We ran PBEsol on Cd2 O1 S1 (#122) and found that its enthalpy of formation is -0.8 eV per atom.
When RbLiH2Br2Cl2 (C2) is calculated with r²SCAN, the enthalpy of formation is -1.3 eV per atom.
We ran BEEF-vdW on Cu1 O6 Ru2 (#136) (remark: doubtful: it includes the strain energy of another functional's geometry) and found that its enthalpy of formation is -0.9 eV per atom.
We ran rVV10 on CrPd2O6 (C2/m) and found that its enthalpy of formation is -0.9 eV per atom.